Simulation summary

RuMn3La4Si4 [P-4m2] by r2SCAN+rVV10 (remark: the magnetic order is undecided) → total magnetic moment per atom 0.16 Bohr magnetons per atom
Be2TeSe [I-42d] by HSE06 → calculated smallest valence-to-conduction band separation at the same k-point 2.93 eV